Computed values

At the r2SCAN meta-GGA level, ordered Re-for-Ru substitution (1 per 16 Ru sites) in Ru (P63/mmc) (Ru15Re (P-6m2), uncharged cell, stretched in the [0001] direction with all other strains free to relax) shows a transverse strain ε_[2-1-10] under an applied tensile strain of 1% of -0.2 %, a transverse strain ε_[2-1-10] under an applied tensile strain of 2.5% of -0.5 %, a transverse strain ε_[2-1-10] under an applied tensile strain of 5% of -1.0 %, a transverse strain ε_[2-1-10] under an applied tensile strain of 7.5% of -1.3 %, a transverse strain ε_[2-1-10] under an applied tensile strain of 8.8% of -1.5 % and a transverse strain ε_[2-1-10] under an applied tensile strain of 10% of -1.6 %. According to r2SCAN meta-GGA, a dangling bond on a Ga atom back-bonded to two As and one O, near the interface between Al2O3 and In0.5Ga0.5As(001) terminated by cations (0.5 Å into the In0.5Ga0.5As from interface 1, the upper cation-terminated (001) face of In0.5Ga0.5As against Al2O3, total charge 0, reaction: among the atoms of Ga• + HCl, a step that breaks As-In, In-O, O-Al and Cl-H and forms In-O, In-Cl, Ga-H and Al-O) (remark: one path at one site in one model; a more direct path may be much lower; an end point may not be fully relaxed; the reactants have a lower arrangement; not checked against measurements) has an Ea,fwd of 0.13 eV. According to HSE06 hybrid DFT, a defect pair of substitutional W on the Hf site and substitutional Y on the Hf site (W_Hf–Y_Hf) in m-HfO2 (lowest-energy configuration for each charge state) (remark: the supercell may bias an open shell's anisotropy; not checked against measurements) has a min eig(Pij), elastic dipole tensor, q = -1, EF − E_VBM = 0 (positive for expansion) of 2.5 eV, an elastic dipole P_mid (intermediate eigenvalue, positive for outward expansion of the crystal), charge -1, EF = VBM of 4.4 eV and a largest elastic dipole eigenvalue at charge -1, Fermi energy at the valence-band maximum (positive if the lattice expands) of 9.4 eV. At the rev-vdW-DF2 level, CH2CH2OH adsorbed on Mo(110) precovered with 5.3 I per nm² (1.12 nm² cell) shows a nearest surface Mo distance from adsorbate C of 2.34 Å, a nearest surface Mo distance from adsorbate H of 2.04 Å, a nearest surface Mo distance from adsorbate O of 2.25 Å, a longest C-H bond length in the adsorbate of 1.14 Å, an intramolecular C–C bond length of the adsorbed species of 1.52 Å and a carbon–oxygen bond length in the adsorbate of 1.47 Å. According to HISS, the F interstitial (F_i) in bixbyite In2O3 (Ia-3) (M_tot = 2 μ_B at q = +1, M_tot = 1 μ_B at q = 0) (remark: the same atoms are lower as another defect; from an extrapolated curve; such barriers missed their lab check, and real ones can be far lower) has a Marcus barrier for conduction-band electron capture by the +1 charge state of 0.62 eV. According to r2SCAN meta-GGA, Ca-substituted InP (F-43m, 1.56% Ca occupancy on the In site, 3.1×10²⁰ cm⁻³) (ordered neutral dopants, r2SCAN+rVV10 lattice parameters of the pristine host, spin-orbit coupling neglected) (remark: not checked against measurements) has a hole Fermi energy Ev − EF of the undoped host at equal hole density in the rigid-band approximation of 0.112 eV and a density of states at EF with the host bands unperturbed and EF shifted to give the same hole concentration of 4.2e+21 per eV per cm³. At the r2SCAN meta-GGA level, t-phase ZrO2 (space group P42/nmc) with 6.25 cation% Mg and 6.25 cation% W (zero stress, one Zr28Mg2W2O64 special quasirandom structure (SQS)) (remark: the same calculation in r2SCAN+rVV10 missed its lab check; the tetragonal cell is distorted, and is tetragonal only on average) shows a ⟨ε^S⟩, static relative permittivity of 48.7, a minimum principal static dielectric constant (clamped, constant strain) of 19.7, a middle principal static relative permittivity at fixed strain of 52.5 and a highest principal static k value at fixed strain of 74.0. At the HSE06 hybrid DFT level, a defect pair of substitutional Al on the Y site and substitutional Zr on the Y site (Al_Y–Zr_Y) in C-type Y2O3 (charge 0, spin 1/2, on the Y site with 6 O at a mean 2.28 Å and the Y site with 6 O at a mean 2.28 Å, about C1 symmetry, nucleus: Y with 6 O at 2.24 to 2.39 Å, 3.84 Å from the atom with the most spin) (remark: hardly checked against measurements for such a metal; the orbital term is left out, and may be large; the isotropic part lacks core polarization) shows a ⁸⁹Y Fermi contact coupling a_iso of -18.2 MHz and an Y-89 axial HFCC b (A∥ = a_iso + 2b) of -2.26 MHz. At the RPBE on r2SCAN geometries level, substitutional Ti on the Ta site (Ti_Ta) in Ta4N5 (I4/m) (remark: not checked against measurements) shows a heat of solution of titanium (references: bulk Ti and bulk Ta) of -1.32 eV. According to DD-PBE0 on HSE06 geometries, Ca on Al's site next to interstitial Cu in α-Al2O3 (R-3c) (charge +2, spin 1, about C1 symmetry, nucleus: Cu with 6 O at 1.87 to 1.92 Å and 1 Al at 2.27 Å, part of the defect and with the most spin) has a Voronoi spin population of the atom of 1.046 electrons. According to HSE06 hybrid DFT, a defect pair of substitutional C on the B site and substitutional Mg on the B site (C_B–Mg_B) in c-BN (lowest-energy configuration for each charge state) (remark: not checked against measurements) has a CTL (+1/0) referenced to the valence band edge, cell volume changed hydrostatically by -1.5% of 0.084 eV, a CTL (+1/0) referenced to the valence band edge, cell volume changed hydrostatically by +1.5% of 0.082 eV, a charge transition level ε(+1/0) relative to the VBM at -2% biaxial strain in the (001) plane, most favorable defect orientation of 0.016 eV, a (+1/0) charge transition level above the VBM at -1% strain under uniaxial stress along [110], most favorable defect orientation of 0.045 eV and a (+1/0) charge transition level above the VBM at +1% strain under uniaxial stress along [110], most favorable defect orientation of 0.035 eV. According to r2SCAN ΔSCF on r2SCAN+rVV10 geometries, a Zr atom (bonded to 4 N, and to 2 O of the surface) of intact adsorbed Zr(NEtMe)4 on bare monoclinic ZrO2(-111) (coverage 0.75 per nm²) (remark: not checked against measurements; less sure for a transition metal in a compound) has a core-level Zr 3d5/2 binding-energy shift (relative to Zr bonded to 4 N in gaseous Zr(NEtMe)4) of 0.53 eV, an initial-state part of the Zr 3d5/2 shift (relative to Zr bonded to 4 N in gaseous Zr(NEtMe)4) of 1.43 eV and a final-state (screening) part of the Zr 3d5/2 shift (relative to Zr bonded to 4 N in gaseous Zr(NEtMe)4) of -0.90 eV. According to HISS, Ir on Ga's site in zinc-blende GaAs (F-43m) (net spin 1 μB at charge +1 and 2 μB at charge 0) (remark: the spin is unsure; from an extrapolated curve; such barriers missed their lab check, and real ones can be far lower) has a classical electron-capture energy barrier from the crossing of the configuration-coordinate curves, initial charge +1 of 1.44 eV and an Eb,p (classical, CC diagram, q = 0 before capture) of 0.22 eV. According to r2SCAN with half a core hole, an O atom (neighbours Ga at 1.82 Å (which has 4 O), Zn at 2.05 Å (4 O), Zn at 2.12 Å (5 O), In at 2.18 Å (5 O); 2.57 Å from the defect) at an O vacancy (charge 0; the missing O was bonded to 2 In and 1 Ga; nearest metals In at 1.7 Å, In at 1.8 Å, Ga at 2.4 Å, In at 3.0 Å and Ga at 3.4 Å) in amorphous indium gallium zinc oxide with an atomic ratio of In:Ga:Zn = 3:2:1 (remark: such values missed their lab check; a learned potential made the glass) has an O K-edge onset energy relative to that of the same atom in the defect-free cell of -0.59 eV and a ΔE_centroid (O K-edge XAS, relative to the same atom without the defect) of -0.27 eV. At the r2SCAN meta-GGA level, Co at the fcc Ir Σ7 (321)[-111] symmetric tilt GB (1 solute atom per 0.83 nm²) (remark: only its sign was checked against measurements) shows a Rice-Wang change in work of separation per solute atom, solute at its most stable site on either fracture surface (negative if embrittling) of -0.70 eV and a change in work of separation per unit area (solute at its most stable site on either fracture surface) of -0.14 J m-2. According to harmonic transition-state theory on r2SCAN+rVV10//rev-vdW-DF2, the reaction Ti(N(CH3)2)2Cl2* → Ti(N(CH3)2)Cl2* + N(CH3)2* on Al-terminated Al3Ti(110) precovered with 7.1 CH3 per nm² (1.4 nm² cell) (remark: the same calculation in rev-vdW-DF2 missed its lab check on clean surfaces' barriers; the layer has a lower arrangement that the search missed; the layer rearranges into a higher form than its reference, and a lower one may exist; the search may have missed a lower arrangement of the layer; the layer is metastable; only an estimate, as no saddle converged; may be too fast, as any rise to the separated fragments isn't counted) has a common logarithm of the reaction probability per surface collision from the gas phase at 300 °C, layer blocking not included of -30.3. According to r2SCAN on HSE06 geometries, La on Zr's site next to interstitial H in HfZrO4 (Pc) (polar orthorhombic phase, Hf and Zr in alternate (001) planes, charge +1, spin 1/2, about C1 symmetry, nucleus: Zr with 7 O at 2.02 to 2.27 Å, 2.12 Å from the atom with the most spin) (remark: a lower, rearranged state exists) has a ⁹¹Zr nuclear quadrupole coupling constant (NQCC) of 36.8 MHz and a Voronoi spin population of the atom of -0.012 electrons. According to LDA on rescaled PBEsol geometries, TiN(113) surface (Fm-3m) (unreconstructed vicinal of Ti-terminated (111), edge termination lowest in energy in PBEsol at midpoint chemical potentials, minimum coordination 3 (on N), Δn_N = +1.3 per period relative to crystal and terraces) (remark: not checked against measurements) has a workfunction of 4.8 eV. Experimentally, TiN (Fm-3m) has a work function of 4.6 eV. According to r2SCAN with HSE06 band edges, substitutional Sc on the Al site (Sc_Al) in yttrium aluminum garnet (Y3Al5O12) (at the 16a Wyckoff position with 6 O nearest neighbours, average distance 1.92 Å) has a single stable charge state of the dopant of 0.00 e. At the r2SCAN on r2SCAN+rVV10 geometries level, a C atom (bonded to 2 F and 2 C; C-F 1.31 to 1.42 Å, C-C 1.57 Å) of intact adsorbed octafluorocyclobutane on bare β-Si3N4 (0001) surface (areal coverage of 0.67 per square nanometer) (remark: the surface is metastable, as it has a lower form; at best metastable, as a reacted form is lower) shows a Bader atomic charge q(C) in the electronic ground state of 1.20 e. At the r2SCAN+rVV10 with HSE06 band edges level, Ge on S's site in galena (PbS) (Fm-3m) (with the pure elements as reservoirs) (remark: a lower state may be missing; not checked against measurements) shows a defect formation enthalpy with the Fermi energy at midgap of 2.89 eV and a stable charge state q at midgap EF of -2 e. At the r2SCAN+rVV10 level, the reaction Zr* + 4 F* + 3 Zn(C2H5)2(g) → Zr vacancy + ZrF(C2H5)3(g) + 3 ZnF(C2H5)(g) at a top Zr atom (originally bonded to 6 F) on ZrF4 (β polymorph), (-111) surface (simulation cell with a 1.80 nm² cross-section parallel to the surface) (remark: this method missed its lab check on which materials etch) shows an overall reaction energy per atom removed of 6.39 eV. According to DFT (PBEsol), one Ag adatom at the A step of Os(0001), the step with a square microfacet (remark: the same calculation in r2SCAN+rVV10 missed its lab check on barriers) has an upper-terrace surface diffusion activation energy, hop mechanism of 0.104 eV, a step-edge diffusion barrier (hopping along the step's foot) of 0.411 eV, a hopping barrier for interlayer transport down the step, measured from the upper-edge site of 0.213 eV and an ES barrier for descent by hopping, E_saddle(step) − E_saddle(terrace) of 0.058 eV. According to binary-encounter-Bethe (BEB) theory on G0W0 levels//ωB97X-D3(BJ), gaseous ZnMe(hfac) (name: (hexafluoroacetylacetonato)(methyl)zinc) (remark: not checked against measurements) has an electron energy at which the ionization cross section peaks of 106 eV. At the HSE06 hybrid DFT level, a vacant O site near the interface of SiO2 on the (110) surface of Si0.75Ge0.25 strained to Si (d_int = 0.3 Å (in a-SiO2, from interface #1)) (remark: one site in one model; shallow levels aren't counted) shows a charge state with the lowest formation energy at every Fermi level in the Si0.75Ge0.25 gap of 0.00 e. According to r2SCAN meta-GGA, an O atom (bonded to 2 In, 1 Ga and 1 Zn; 3.23 Å from the defect) at an O vacancy (charge 0; the missing O was bonded to 3 In and 1 Zn; nearest metals Zn at 1.9 Å, In at 1.9 Å, In at 2.1 Å, In at 2.3 Å and Ga at 3.3 Å) in amorphous In-Ga-Zn oxide (In:Ga:Zn = 2:1:3) (remark: not checked against measurements; a learned potential made the glass; with the core hole its sign may differ) has an initial-state O 1s core-level binding energy shift relative to the O average in the defect-free film of 0.45 eV and a defect-induced initial-state shift in the O 1s binding energy of the same atom of 0.12 eV. At the transition-state theory on rev-vdW-DF2//r2SCAN+rVV10 level, the reaction F* + H* → HF(g) (recombinative desorption) at two bonded surface atoms (Ge-F and Sn-H) on otherwise H-covered Ge(110) (1.36 nm² cell) (remark: r2SCAN+rVV10 missed its lab check on barriers) shows a log10(k/s⁻¹) at 300 °C of -1.6, a log10(k/s⁻¹) at 400 °C of 0.6 and a log10(k/s⁻¹) at 500 °C of 2.2. According to binary-encounter-Bethe (BEB) theory on G0W0 levels//ωB97X-D3(BJ), gaseous Rh(EtCp)(CO)2 (name: dicarbonyl(ethylcyclopentadienyl)rhodium) (remark: not checked against measurements) has a 8 eV total electron ionisation (EI) cross-section of 0.122 Å², a 10 eV total electron ionisation (EI) cross-section of 0.889 Å², a 12 eV total electron ionisation (EI) cross-section of 2.27 Å², a 15 eV total electron ionisation (EI) cross-section of 4.99 Å², a 20 eV total electron ionisation (EI) cross-section of 11.1 Å² and a 30 eV total electron ionisation (EI) cross-section of 20.3 Å². At the RPBE level, O diffusion along the Σ19 (331)[1-10] symmetric tilt grain boundary in fcc Cu (remark: the same calculation in r2SCAN missed its lab check) shows an interstitial O migration energy along [1-10] of 0.14 eV and an interstitial O migration energy along [11-6] of 1.01 eV. At the DFT (PBEsol) level, O-doped wurtzite AlN with O on 6.25% of anion sites and charge-compensating vacancies on 2.08% of cation sites ((0001) film at -2% biaxial strain, Al47N45O3 cell, uniform polarization reversal through the layered hexagonal structure) (remark: not checked against measurements) shows a ferroelectric switching barrier of 523.3 meV per formula unit and a total energy change on polarization reversal with the dopant configuration frozen of 0.0 meV per formula unit. According to r2SCAN meta-GGA, diffusion of the interstitial C along the coincidence interface of RuAl(110) with Ta-terminated WC-type TaN(0001) (commensurate 6:10 interface supercell, rotated 24.7°, TaN strained 1.6%/-0.5%) (remark: this method missed its lab check; an idealized interface) has an energy barrier to migration along [001] of 1.87 eV, an energy barrier to migration along [1-10] of 1.87 eV, a migration barrier along the easiest direction, referenced to bulk of 0.15 eV and a migration barrier in the easiest direction minus the bulk's, plus the segregation energy of -1.11 eV. At the r2SCAN meta-GGA level, Be-substituted SiGe (F-43m, 3.12% Be occupancy on the Ge site, 7.3×10²⁰ cm⁻³) (chemically ordered alloy, periodic neutral impurities, r2SCAN lattice of the undoped host, spin-orbit coupling neglected) (remark: the same calculation in HSE06 missed its lab check) shows a m*_opt (holes) of 0.351 m_0 and a Drude plasma frequency of 2.40 eV.